DFT results

crystal, case, theory, remark, result
HF2⁻-mediated Ge–Si bond breaking with NH4⁺ participation in the SiGe model compound GeH2(OH)-SiH3 in water, "3 further explicit waters, etchant at 1 mol/L, its parts already together, direct path with no adduct", ωB97M-V/SMD//B3LYP-D4, this method missed its lab check, "electronic energy of the entrance-channel complex relative to the separated-reactant asymptote -34.5 kJ mol⁻¹; TS ΔEel vs. isolated reactants (Ge-F forming, Ge-Si breaking, H transfer) 95.8 kJ mol⁻¹; relative electronic energy of the product complex (separated reactants set to zero) -71.6 kJ mol⁻¹"
SiH2(OH)–AsH2 cluster model of As-doped silicon with its Si–As bond cleaved by NH2O⁻ in aqueous solution, "3 further explicit waters, etchant at 1 mol/L, associative path", ωB97M-V/SMD//B3LYP-D4, this method missed its lab check, "electronic energy of the entrance-channel complex relative to the separated-reactant asymptote -78.5 kJ mol⁻¹; Eel(TS1, Si-O formation) − Eel(separated reactants) -47.8 kJ mol⁻¹; relative electronic energy of the first intermediate (adduct, separated reactants = 0) -74.6 kJ mol⁻¹; ΔE_elec of the Si–As bond-breaking transition state TS2 vs. separated reactants -73.4 kJ mol⁻¹; electronic energy change from the isolated reactants to the second intermediate (bond cleaved, center bearing a new group) -88.9 kJ mol⁻¹; electronic energy of the third transition state (hydrogen transfer) with respect to the separated reactants -64.2 kJ mol⁻¹"
Si–N bond cleavage by H3PO4 together with H3O⁺ in the silicon nitride cluster model Si(OH)3-NHSi(OH)3 in aqueous solution, "3 further explicit waters, etchant at 1 mol/L, its parts already together, associative path", ωB97M-V/SMD//B3LYP-D4, this method missed its lab check, "electronic energy of the entrance-channel complex relative to the separated-reactant asymptote -71.6 kJ mol⁻¹; Eel(TS1, Si-O formation) − Eel(separated reactants) -41.6 kJ mol⁻¹; electronic energy of the intermediate (IM, adduct) relative to the separated-reactant asymptote -90.4 kJ mol⁻¹; ΔE_elec of the Si–N bond-breaking transition state TS2 vs. separated reactants -77.0 kJ mol⁻¹; relative electronic energy of the product complex (separated reactants set to zero) -135.2 kJ mol⁻¹"
the aqueous cleavage of the Si-O bond of Si(NH2)(OH)2-OSiH3 (a cluster model of silicon oxynitride) by water (helped by NH3), "3 further explicit waters, etchant at 1 mol/L, associative path", ωB97M-V/SMD//B3LYP-D4, this method missed its lab check, "electronic energy of the entrance-channel complex relative to the separated-reactant asymptote -54.6 kJ mol⁻¹; ΔEel(separated reactants → TS1, Si–O formation + H transfer) -17.9 kJ mol⁻¹; electronic energy of the intermediate (IM, adduct) relative to the separated-reactant asymptote -60.5 kJ mol⁻¹; ΔE_elec of the Si–O bond-breaking transition state TS2 vs. separated reactants -17.3 kJ mol⁻¹; relative electronic energy of the product complex (separated reactants set to zero) -41.7 kJ mol⁻¹"
"reaction in which HF2⁻ cleaves the Zr–N bond of ZrF3-NH2, a model fragment of an oxidised zirconium nitride surface, in an aqueous medium", "3 further explicit waters, etchant at 1 mol/L, a path on which the metal first binds the new group", ωB97M-V/SMD//B3LYP-D4, this method missed its lab check; includes the metal's uptake of water; the metal may hold too few waters, "electronic energy of the entrance-channel complex relative to the separated-reactant asymptote -208.9 kJ mol⁻¹; ΔEel(separated reactants → TS1, Zr–F formation + H transfer) -192.4 kJ mol⁻¹; relative electronic energy of IM1 with the bond uncleaved and a new non-water group on the metal center (separated reactants as zero) -240.3 kJ mol⁻¹; relative electronic energy of TS2 (Zr–F bond forming, separated reactants = 0) -225.2 kJ mol⁻¹; electronic energy of the second intermediate (bond intact, new non-water ligand on the metal) relative to separated reactants -283.7 kJ mol⁻¹; ΔEel of the Zr–N bond-breaking transition state TS3 vs. separated reactants -243.8 kJ mol⁻¹"
splitting of the Ge–N bond of GeF3-NHGe(OH)3 (a molecular model of the oxidised surface of germanium nitride) on reaction with HF in water, "3 further explicit waters, etchant at 1 mol/L, associative path", ωB97M-V/SMD//B3LYP-D4, this method missed its lab check, "electronic energy of the entrance-channel complex relative to the separated-reactant asymptote -39.8 kJ mol⁻¹; ΔEel(separated reactants → TS1, Ge–O formation + H transfer) -32.8 kJ mol⁻¹; relative electronic energy of the first intermediate (adduct, separated reactants = 0) -76.5 kJ mol⁻¹; electronic energy of the second transition state (hydrogen transfer) with respect to the isolated reactants -58.7 kJ mol⁻¹; electronic energy of the adduct intermediate IM2 with respect to the separated reactants -60.9 kJ mol⁻¹; E(TS3) − E(separated reactants) for the step with 2 H transfers -58.6 kJ mol⁻¹"
NH3-assisted hydrolysis of the Sn–O bond in the SnO2 cluster model Sn(OH)3-OSn(OH)3 in aqueous solution, "3 further explicit waters, etchant at 1 mol/L, hydrolysis", ωB97M-V/SMD//B3LYP-D4, "this method missed its lab check; includes the metal's uptake of water; the metal may hold too few waters; forms with a further bridge, which can be much lower, were left out", electronic energy of the entrance-channel complex relative to the separated-reactant asymptote -219.1 kJ mol⁻¹; transition-state electronic energy for Sn–O bond cleavage relative to separated reactants -168.7 kJ mol⁻¹
reaction in which H2O2 in water oxidizes the silicon–germanium bond of the SiGe model cluster SiH2(GeH3)-GeH3, "6 further explicit waters, etchant at 1 mol/L, multistep oxidation", ωB97M-V/SMD//B3LYP-D4, this method missed its lab check, "electronic energy of the entrance-channel complex relative to the separated-reactant asymptote -21.5 kJ mol⁻¹; ΔEel(separated reactants → TS1, Si–O formation + H transfer) 43.6 kJ mol⁻¹; electronic energy of the intermediate (IM, adduct) relative to the separated-reactant asymptote 41.3 kJ mol⁻¹; electronic energy of the second transition state relative to the separated reactants (Ge-O forms, Si-Ge breaks, O-O breaks and 3 H transfers) 76.3 kJ/mol"
wet-etch step in which H3PO4 in water breaks the Ti-O bond of the TiO2 cluster model Ti(OH)2F-OTi(OH)3, "3 further explicit waters, etchant at 1 mol/L, a path on which the metal first binds the new group", ωB97M-V/SMD//B3LYP-D4, "this method missed its lab check; includes the metal's uptake of water; the metal may hold too few waters; forms with a further bridge, which can be much lower, were left out", "electronic energy of the entrance-channel complex relative to the separated-reactant asymptote -120.1 kJ mol⁻¹; Eel(TS1, Ti-O formation) − Eel(separated reactants) -102.6 kJ mol⁻¹; relative electronic energy of IM1 with the bond uncleaved and a new non-water group on the metal center (separated reactants as zero) -140.6 kJ mol⁻¹; electronic energy ΔE of the second TS (transfer of 2 H) measured from the separated reactants -99.0 kJ mol⁻¹; electronic energy of the second intermediate (bond intact, new non-water ligand on the metal) relative to separated reactants -130.7 kJ mol⁻¹; relative electronic energy of the product complex (separated reactants set to zero) -106.0 kJ mol⁻¹"
Si-Si bond cleavage in Si(SiH3)2(OH)-SiH3 (a cluster model of silicon) by NH3 in aqueous solution, "3 further explicit waters, etchant at 1 mol/L, associative path", ωB97M-V/SMD//B3LYP-D4, this method missed its lab check, "electronic energy of the entrance-channel complex relative to the separated-reactant asymptote -40.2 kJ mol⁻¹; relative electronic energy of the first intermediate (adduct, separated reactants = 0) -8.6 kJ mol⁻¹; electronic energy change from the isolated reactants to the second intermediate (bond cleaved, center bearing a new group) 43.5 kJ mol⁻¹; electronic energy of the third transition state (hydrogen transfer) with respect to the separated reactants 53.7 kJ mol⁻¹; relative electronic energy of the product complex (separated reactants set to zero) -98.0 kJ mol⁻¹"
aqueous SiH(OH)2-SiH3 + H2O reaction assisted by H3PO4 (Si–Si cleavage in a cluster model of silicon), "3 further explicit waters, etchant at 1 mol/L, direct path with no adduct", ωB97M-V/SMD//B3LYP-D4, this method missed its lab check, "electronic energy of the entrance-channel complex relative to the separated-reactant asymptote -45.2 kJ mol⁻¹; electronic energy of the transition state relative to the separated reactants (Si-O forms, Si-Si breaks and 2 H transfers) 43.6 kJ/mol; relative electronic energy of the product complex (separated reactants set to zero) -144.6 kJ mol⁻¹"
aqueous peroxyacetic-acid/HF oxidation of the Si-Ge bond in Si(GeH3)2(OH)-GeH3 (a SiGe cluster model), "3 further explicit waters, etchant at 1 mol/L, its parts already together, multistep oxidation", ωB97M-V/SMD//B3LYP-D4, this method missed its lab check, "electronic energy of the entrance-channel complex relative to the separated-reactant asymptote -44.2 kJ mol⁻¹; ΔEel(separated reactants → TS1, Si–O formation + H transfer) 13.3 kJ mol⁻¹; electronic energy of the intermediate (IM, adduct) relative to the separated-reactant asymptote 11.0 kJ mol⁻¹; electronic energy of the second transition state relative to the separated reactants (Ge-O forms, Si-Ge breaks, O-O breaks and 2 H transfers) 25.5 kJ/mol; relative electronic energy of the product complex (separated reactants set to zero) -503.4 kJ mol⁻¹"
"aqueous Si-Si bond cleavage of Si(OH)F-Si by F⁻ plus NH4⁺, ten-atom silicon cage capped with H, edge site, as on the (100) face (cluster model)", "3 further explicit waters, etchant at 1 mol/L, its parts already together, associative path", ωB97M-V/SMD//B3LYP-D4, this method missed its lab check, "electronic energy of the entrance-channel complex relative to the separated-reactant asymptote -48.8 kJ mol⁻¹; Eel(TS1, Si-F formation) − Eel(separated reactants) -55.5 kJ mol⁻¹; relative electronic energy of the first intermediate (adduct, separated reactants = 0) -75.7 kJ mol⁻¹; second-transition-state electronic energy ΔE measured from the isolated reactants (Si–Si bond scission) -41.0 kJ mol⁻¹; electronic energy change from the isolated reactants to the second intermediate (bond cleaved, center bearing a new group) -42.8 kJ mol⁻¹; electronic energy of the third transition state (hydrogen transfer) with respect to the separated reactants -31.4 kJ mol⁻¹"
wet-etch reaction in which aqueous NH2O⁻ breaks the Si-Si bond of silicon modeled as a Si(SiH3)3-SiH3 cluster, "3 further explicit waters, etchant at 1 mol/L, associative path", ωB97M-V/SMD//B3LYP-D4, this method missed its lab check, "electronic energy of the entrance-channel complex relative to the separated-reactant asymptote -34.9 kJ mol⁻¹; Eel(TS1, Si-O formation) − Eel(separated reactants) -28.0 kJ mol⁻¹; relative electronic energy of the first intermediate (adduct, separated reactants = 0) -43.1 kJ mol⁻¹; second-transition-state electronic energy ΔE measured from the isolated reactants (Si–Si bond scission) 20.4 kJ mol⁻¹; electronic energy change from the isolated reactants to the second intermediate (bond cleaved, center bearing a new group) -0.8 kJ mol⁻¹; electronic energy of the third transition state (hydrogen transfer) with respect to the separated reactants 46.6 kJ mol⁻¹"
"aqueous oxidation of the Ge-Ge bond of GeH-Ge at a corner of a ten-atom cage cut from germanium and capped with H, as on a (111) face (a cluster model of germanium) by HO2⁻", "3 further explicit waters, etchant at 1 mol/L, multistep oxidation", ωB97M-V/SMD//B3LYP-D4, this method missed its lab check, "electronic energy of the entrance-channel complex relative to the separated-reactant asymptote -32.7 kJ mol⁻¹; bond-intact intermediate electronic energy relative to separated reactants 45.8 kJ mol⁻¹; second-TS electronic energy referenced to the separated reactants, Ge-O forms, Ge-Ge breaks, O-O breaks and H transfer 60.0 kJ mol⁻¹; relative electronic energy of the product complex (separated reactants set to zero) -351.5 kJ mol⁻¹"
reaction in which H2O2 in water oxidizes the germanium–selenium bond of the GeSe model cluster GeH2(OH)-SeGeH3, "3 further explicit waters, etchant at 1 mol/L, multistep oxidation", ωB97M-V/SMD//B3LYP-D4, this method missed its lab check, "electronic energy of the entrance-channel complex relative to the separated-reactant asymptote -36.1 kJ mol⁻¹; electronic energy of the first intermediate relative to the separated reactants (with the bond whole after the oxidant has split) -127.4 kJ/mol; electronic energy ΔE of the second TS (transfer of 2 H) measured from the separated reactants -109.6 kJ mol⁻¹; electronic energy of the second intermediate relative to the separated reactants (with the bond whole after the oxidant has split) -154.6 kJ/mol; electronic energy of the third transition state relative to the separated reactants (Ge-O forms, Ge-Se breaks and H transfer) -125.1 kJ/mol; relative electronic energy of the product complex (separated reactants set to zero) -229.7 kJ mol⁻¹"
combined attack of H3PO4 and H3O⁺ on a Si(OSiH3)(OH)2-OH cluster representing SiO2 with Si–O bond rupture in aqueous medium, "3 further explicit waters, etchant at 1 mol/L, its parts already together, associative path", ωB97M-V/SMD//B3LYP-D4, this method missed its lab check, "electronic energy of the entrance-channel complex relative to the separated-reactant asymptote -52.5 kJ mol⁻¹; Eel(TS1) − Eel(separated reactants) for Si–O bond formation with 2 H transfers -4.9 kJ mol⁻¹; relative electronic energy of the first intermediate (adduct, separated reactants = 0) -30.7 kJ mol⁻¹; electronic energy of the adduct intermediate IM2 with respect to the separated reactants -28.0 kJ mol⁻¹; ΔE_elec of the Si–O bond-breaking transition state TS2 vs. separated reactants -23.9 kJ mol⁻¹; relative electronic energy of the product complex (separated reactants set to zero) -55.0 kJ mol⁻¹"